{"compound": "Li2HOI (001)", "space_group": "Pnma", "system": "d_slab = 9.9 Å", "method": "r2SCAN", "E_vac − E_CBM [eV]": 1.7}
{"compound": "Li3AgCl3Br", "space_group": "I4mm", "system": "(100) surface, 5.2 Å film", "method": "PBE", "E_vac − E_CBM [eV]": 3.1}
{"compound": "stishovite (SiO2)", "space_group": "P4_2/mnm", "system": "(100) surface plane, d_slab = 14.7 Å", "method": "AM05", "E_vac − E_CBM [eV]": 4.0, "measured": "SiO2 (phase not stated): electron affinity 0.9 eV"}
{"compound": "r-BN", "space_group": "R3m", "system": "two-dimensional crystal, thickness of 4 layers", "method": "vdW-DF-cx", "remark": "doubtful", "E_vac − E_CBM [eV]": 1.7, "measured": "BN (cubic, F-43m): electron affinity -0.3 eV"}
{"compound": "Be2MgAs2 (11-20)", "space_group": "P-3m1", "system": "d_slab = 3.8 Å", "method": "HSE06@PBE", "E_vac − E_CBM [eV]": 3.2}
{"compound": "InSbSTe2", "space_group": "R3m", "system": "two-dimensional crystal, thickness of 3 layers", "method": "HSE06@PBE", "remark": "doubtful", "E_vac − E_CBM [eV]": 4.8}
{"compound": "GaNbO4", "space_group": "C2/m", "system": "(100) surface, 11.9 Å film", "method": "HSE06@PBE", "E_vac − E_CBM [eV]": 3.6}
{"compound": "B1 BaTe (110)", "system": "d_slab = 7.4 Å", "method": "PBEsol", "E_vac − E_CBM [eV]": 2.8, "measured": "BaTe (cubic, Fm-3m): electron affinity 1.43 eV (298 K)"}
{"compound": "CuPt-ordered In2SbAs (11-20)", "space_group": "R3m", "system": "d_slab = 6.7 Å", "method": "HSE06", "E_vac − E_CBM [eV]": 4.3}
{"compound": "GeSe", "system": "two-dimensional crystal", "method": "PBE", "E_vac − E_CBM [eV]": 3.4}
{"compound": "Ge2SSe", "space_group": "P21/m", "system": "sheet, 2 layers", "method": "PBEsol", "E_vac − E_CBM [eV]": 3.6}
{"compound": "zinc-blende InP (110)", "system": "d_slab = 12.5 Å", "method": "PBE", "E_vac − E_CBM [eV]": 4.0, "measured": "electron affinity 4.38 eV (single crystal, (110) face, photoelectric threshold minus gap)"}
{"compound": "GaInSe2", "space_group": "P-3m1", "system": "two-dimensional crystal, thickness of 3 layers", "method": "LDA", "remark": "doubtful", "E_vac − E_CBM [eV]": 5.1}
{"compound": "rock-salt PbSe (001)", "system": "d_slab = 12.2 Å", "method": "HSE03", "E_vac − E_CBM [eV]": 3.4, "measured": "PbSe (Fm-3m): electron affinity 4.2 eV"}
{"compound": "rock-salt PbTe (001)", "space_group": "Fm-3m", "system": "d_slab = 9.8 Å", "method": "PBE+SOC", "E_vac − E_CBM [eV]": 4.4, "measured": "PbTe (Fm-3m): electron affinity 4.7 eV"}
{"compound": "ScTeCl", "system": "substitutional Si impurity at the Sc site in a sheet, +1% in-plane biaxial strain, 14.3% Si doping", "method": "PBE", "remark": "doubtful", "E_vac − E_CBM [eV]": 4.2}